We ran r²SCAN on orthorhombic Mg2TiPd3 (Cmmm) and found that its bare intraband plasma frequency ħω_p is 4.58 eV, its lowest of the three principal unscreened plasma energies is 4.28 eV, its lowest plasmon energy is 8.89 eV, its plasmonic figure of merit −ε′/ε″ at 633 nm is 0.22, its solar-weighted absorptance of an optically thick sample is 39 % and its T_vis of a 10 nm film is 28 %.

We ran r2SCAN+U on monoclinic NiAu2ScO6 (C2/c) and found that its Ni 3d partial density of states at the Fermi level per eV per Ni atom is 0.28, its Au 5d partial density of states at the Fermi level per eV per Au atom is 0.23, its Sc 3d partial density of states at the Fermi level per eV per Sc atom is 0.022 and its O 2p partial density of states at the Fermi level per eV per O atom is 0.34.

We ran HSE on Rb3Na2NpO6 (C2/m) and found that its calculated band-gap energy is 3.30 eV.

When monoclinic Na2In2SnSe6 (C2/m) is calculated with r2SCAN+rVV10, the number of electrons in occupied 4p states per Se atom is 4.7 and the normalized first moment of the occupied Se 4p projected density of states about the VBM is -1.82 eV.

We ran r²SCAN on monoclinic Ag2Au8In (C2/m) and found that its g(EF) is 0.27 per eV per atom.

We ran r2SCAN+rVV10 on rhombohedral Ce2SI2 (R-3m) and found that its net magnetic moment μ is 0.00 μB/atom.

When rhombohedral La2Rh3Ga (R-3m) is calculated with r²SCAN, the ε2^inter(0.5 eV) is 34, the ε2^inter(0.75 eV) is 32, the ε2^inter(1 eV) is 35, the ε2^inter(1.25 eV) is 34, the ε2^inter(1.5 eV) is 28 and the ε2^inter(2 eV) is 26.

We ran r²SCAN on hexagonal MgRuAs (P-62m) and found that its Re εr at 633 nm wavelength is 3.7 and its imaginary part of the relative permittivity at 633 nm is 17.